DFT results

potassium dichloroargentate (KAgCl2) in P-4m2, No. 115 by DFT (r2SCAN) (remark: doubtful) => E_form -1.4 eV/atom